Formula  Symmetry  Theory  Result
InPd₇Se₂  I4/mmm  r2SCAN meta-GGA  electric field gradient Vzz at In -2.01 ×10²¹ V/m²; asymmetry parameter η of the In EFG tensor 0.00; magnitude of CQ(In) 37.4 MHz; highest pure quadrupole resonance frequency of indium 6.24 MHz; electric field gradient Vzz at Se 1.08 ×10²¹ V/m²; asymmetry parameter η of the Se EFG tensor 0.00
La2Co5AlB2  P4/mbm  r2SCAN meta-GGA  computed E_gap 0.00 eV
La₇PCl₁₂  R3̄  r2SCAN+rVV10  me* (DOS) 4.5 m_e; 300 K effective density of conduction-band states NC 2.4e+20 cm^-3; energy offset of the second conduction band from the first 0.34 eV; effective hole mass 0.85 m_e; valence band DOS mass 2.2 m_e; effective density of states at the valence band edge at 300 K 7.9e+19 cm^-3
SnLa₂K₂S₆  C2/m  r2SCAN+rVV10  electric field gradient Vzz at K -1.73 ×10²¹ V/m²; asymmetry parameter η of the K EFG tensor 0.13; magnitude of CQ(K) 2.52 MHz; highest pure quadrupole resonance frequency of potassium 1.27 MHz; electric field gradient Vzz at La 7.97 ×10²¹ V/m²; asymmetry parameter η of the La EFG tensor 0.21